First-principles data

When the V_Sb^0 defect in GaGe2Sb (I-42d) (32-atom cell, from the pure elements) is calculated with r²SCAN+D3(BJ) (remark: doubtful: it includes the strain energy of another functional's geometry), the formation energy is 3.15 eV.

When the Ga_i^0 defect in GaAl2P2As (Cm) (36-atom cell, from the pure elements) is calculated with hybrid DFT (HSE06) (remark: doubtful: it includes the strain energy of another functional's geometry), the formation energy is 3.97 eV.

When the V_P^0 defect (site 2 of 2) in Sn3P4 (R-3m) (28-atom cell, Sn-rich) is calculated with DFT (r2SCAN), the formation energy is 0.43 eV.

When the V_Ta^0 defect (site 1 of 2) in Ta3WTi2C6 (P-1) (24-atom cell, from the pure elements) is calculated with hybrid DFT (HSE06) (remark: doubtful: it includes the strain energy of another functional's geometry), the formation energy is 5.58 eV.

When the Sn_In^0 defect in Au4Ag5InSn2 (P3m1) (48-atom cell, from the pure elements) is calculated with r²SCAN+rVV10, the formation energy is 0.33 eV.

When a neutral Ga interstitial in GaAlSb2 (C222) (24-atom cell, from the pure elements) is calculated with r²SCAN+D4 (remark: doubtful: it includes the strain energy of another functional's geometry), the formation energy is 2.04 eV.

We ran DFT (PBEsol) on the Mg_Pd^0 defect (site 3 of 4) in Mg2Pd9In (P4/mmm) (24-atom cell, from the pure elements) and found that its formation energy is -0.84 eV.

We ran DFT (r2SCAN) on the V_Ba^0 defect (site 4 of 4) in Ba7Sb4O (C2/m) (36-atom cell, from the pure elements) and found that its formation energy is 3.33 eV.